Computed values

amorphous SiO2 with 4.1 OH per nm², band of the antisymmetric Si-O stretch of O bonded to two Si (mixed with the O-C stretch of CH3 bonded to O; one mode per cell) at the reacting site after the step O-H* + SiPh(OMe)3 → O-SiPh(OMe)2* + MeOH, 1.5 nm² cell by rev-vdW-DF2 (remark: one small patch, and a learned potential made the glass; the product may have lower forms) → average length of the stretching bonds 1.655 Å
H/Si(100)-(2×1) at 1 ML coverage (one H on each dimerized Si), band of the C-H stretch of CH bonded to two C and Ru (4 modes per cell) at the reacting site after the step Si-H* + Ru(EtCp)(dmpd) → Si-Ru(EtCp)* + Hdmpd (dmpd = 2,4-dimethylpentadienyl), 1.2 nm² supercell by r2SCAN+rVV10 (remark: the product may have lower forms) → average length of the stretching bonds 1.081 Å, axial component of the bond's Cartesian interatomic force constant 33.8 eV/Å²
hydroxylated m-HfO2(-111) with 2.3 terminal and 2.3 bridging OH groups per nm², band of the Hf-O stretch of OH bonded to two Hf (mixed with the bend of OH bonded to two Hf; antisymmetric Hf-O stretch of O bonded to four Hf; the higher in wavenumber of 2 such; one mode per cell) at the reacting site after the step O-HfCl3* + H2O → O-HfCl2(OH)* + HCl (earlier: HfCl4 binds at O-H and loses Cl as HCl), 1.3 nm² supercell by DFT-PBEsol (remark: the product may have lower forms) → average length of the stretching bonds 2.058 Å
NH2/NH-terminated β-Si3N4(0001) (6.0 NH2 nm⁻², 6.0 NH nm⁻²), band of the Mo-N stretch of N bonded to Mo and Si (mixed with the Si-N stretch of N bonded to Mo and Si; twist of NH2 bonded to two Si; one mode per cell) at the reacting site after the step N-MoF5* + NH3 → N-MoF4(NH2)* + HF (earlier: MoF6 binds at N-H and loses F as HF; one surface proton had also moved), 1.5 nm² supercell by rev-vdW-DF2 (remark: the product may have lower forms) → average length of the stretching bonds 1.781 Å